DFT results

compound	symmetry	system	theory	remark	result
Nb	Im-3m	interstitial H, most stable site, H next to 4 Nb	r2SCAN	-	H Bader charge -0.68 e; QTAIM atomic basin volume of H 4.4 Å^3
Zr(NMe2)4 adsorbed on bare NiAl(110)	-	coverage 1.08 per nm², intact	rev-vdW-DF2	the same calculation in r2SCAN+rVV10 missed its lab check	energy of adsorption, negative when adsorption is favorable -2.26 eV
bare Ru(0001)	-	band of the rock of CH3 bonded to N (the highest in wavenumber of 3 such; one mode per cell) at the reacting site before the step NMe2* + H* → HNMe2 (earlier: HNMe2 dissociates at a bond to H), 1.0 nm² cell	rev-vdW-DF2	not checked against measurements	surface-normal component of the infrared intensity per cell 3.1 km/mol
gaseous CoBr(CO)3	-	name: bromotricarbonylcobalt	r2SCAN-D4//ωB97X-D3(BJ)	not checked against measurements; the double hybrid and the other functionals disagree; a ground state's spin is unsure	vertical EA 1.68 eV